Task: estimate the r2SCAN+rVV10 result for a (101̄7)-oriented Li1 Mg1 Na1 Se4 Sn2 surface [R3m, #160].
Answer: specific surface energy 0.4 J m⁻²

Q: What does r2SCAN give for a (001)-oriented intermetallic Ta₃Zn surface [P4/nmm, #129]?
A: The specific surface energy is 1.2 J m⁻².

Q: What does r2SCAN give for a (101̄)-oriented Ca7 Ge1 Sb16 Zn16 surface [C2/m, #12]?
A: The specific surface energy is 0.3 J m⁻².

Q: What does r2SCAN give for a (011̄2) slab of sodium yttrium sulfide (NaY₂S₃) [P3̄m1, #164]?
A: The specific surface energy is 0.6 J m⁻².

Task: estimate the r2SCAN result for a (114)-oriented Co3 Fe1 Ga1 Ge1 Ti2 surface [P4/nmm, #129].
Answer: specific surface energy 2.1 J m⁻²

Q: What does r2SCAN give for a (001) slab of lanthanum silicide (La₂Si₃) [Imm2, #44]?
A: The specific surface energy is 0.9 J m⁻².

Task: estimate the r2SCAN result for the (110) surface of MgCdS2 [Pna21].
Answer: specific surface energy 0.5 J m⁻²

Q: What does r2SCAN give for a (120)-oriented Ge4 Hg10 Pb1 Te20 surface [I4̄, #82]?
A: The specific surface energy is 0.2 J m⁻².

Task: estimate the r2SCAN result for a (101) slab of copper titanium oxide (Cu₂TiO₃) [P4/mmm, #123].
Answer: specific surface energy 0.6 J m⁻²

Task: estimate the r2SCAN result for a (211)-oriented C31 Si33 surface [P4̄3m, #215] (remark: may be polar).
Answer: specific surface energy 3.6 J m⁻²

Q: What does r2SCAN+rVV10 give for a (100) slab of tin tantalum oxide (SnTa₂O₆) [C2/c, #15]?
A: The specific surface energy is 0.7 J m⁻².

Q: What does r2SCAN+U give for the (-212) surface of Ni7Ga2O10 [P-1]?
A: The specific surface energy is 1.1 J m⁻².

Q: What does r2SCAN give for a (120)-oriented CZSiS surface [Pmn2₁, #31]?
A: The specific surface energy is 0.3 J m⁻².

Q: What does r2SCAN give for a (112) slab of lanthanum copper telluride (La₄Cu₂Te₃) [C2/m, #12]?
A: The specific surface energy is 0.6 J m⁻².

Task: estimate the r2SCAN result for a (110)-oriented As3 B4 P1 surface [Pmn2₁, #31].
Answer: specific surface energy 1.3 J m⁻²

Q: What does r2SCAN give for a (101̄3)-oriented thallium bismuth disulfide surface [P6₃/mmc, #194]?
A: The specific surface energy is 0.3 J m⁻².